Calculated properties

With r2SCAN, we obtain for hexagonal HfZr<sub>3</sub>W<sub>3</sub> (P6mm, #183) a bulk modulus of 162 GPa.